Calculated properties

Task: estimate the r2SCAN+rVV10 with HSE06 band edges result for Pnma Ni2Si(100) on Cmce Ta3I7(001) (remark: this method failed a lab check: a barrier's change between two metals on one substrate).
Answer: n-type Schottky barrier 0.44 eV and p-type Schottky barrier 0.81 eV